First-principles data

## In2GeSe (I-42d)
r2SCAN+rVV10 results
B/G ratio: 2.35
longitudinal sound velocity v_L: 3.82 km s⁻¹
speed of sound (transverse waves): 1.99 km s⁻¹
average sound velocity: 2.23 km s⁻¹
characteristic Debye temperature Θ: 216 K
minimum lattice thermal conductivity: 0.46 W/m·K

## CaZn3Sb3 (P63/m)
r2SCAN+rVV10 results
wavelength at the reflectance minimum: 720 nm
dip reflectance: 26 %

## SnBi2Sb (R-3m)
r2SCAN+rVV10 results
incompressibility: 56 GPa

## Y2AuZn4Al3 (P-4m2)
r²SCAN results
avg. Bader charge (Y): 1.66 e
avg. Bader charge (Au): -1.39 e
avg. Bader charge (Zn): -1.09 e
avg. Bader charge (Al): 0.80 e

## CoPtTeO6 (P42nm)
r2SCAN+U results
maximum integrated spin magnetization within an atomic sphere: 2.56 Bohr magnetons
min E(other magnetic orders) − min E(altermagnetic orders): -6.5 meV per magnetic atom

## calcium astatide (P-3m1)
r2SCAN+rVV10 results
ΔE_f: -1.58 eV atom⁻¹

## Zr2Mo (Cmcm)
r²SCAN results
CIELAB lightness L*: 78
a* coordinate in CIELAB color space: 0.00
CIE 1976 b* coordinate: 1
CIELAB chroma C*: 1

## Rb2V4O9 (P42/m)
r2SCAN+U results
volume per atom: 15.9 Å³/atom

## Li2TcBr6 (R-3)
r2SCAN+rVV10 results
spacing between the uppermost valence band and the next one of like spin: 0.02 eV

## Ca2PdAg (P4/mmm)
r²SCAN results
ΔE_f: -0.48 eV atom⁻¹

## SmCuS2 (P21/c)
r2SCAN shifted to the HSE06 gap results
RI (long-wavelength limit): 2.80
ε_∞: 7.83
refractive index at 589 nm: 3.15
long-wavelength refractive-index anisotropy: 0.103
Δn at 589 nm: 0.221
direct optical absorption onset E_onset at 1 μm⁻¹: 2.16 eV

## ZrRh4Zn3 (R-3m)
r²SCAN results
ΔE_f: -0.66 eV atom⁻¹

## La3Pt2Cu2Ge4 (Immm)
r²SCAN results
wavelength at the reflectance minimum: 410 nm
dip reflectance: 37 %

## Li3Mg2TaO6 (C2/m)
r²SCAN results
cohesive energy with SOC: 5.51 eV atom⁻¹

## SrAg2Zn3 (P6/mmm)
r²SCAN results
volume-normalised absorption cross-section of a small spherical particle in water over 400–700 nm: 25 μm²/μm³
volume-normalised absorption cross-section of a small spherical particle in water over 700–1350 nm: 3.2 μm²/μm³

## SrTcF6 (R-3m)
r²SCAN results
calculated bandgap: 2.69 eV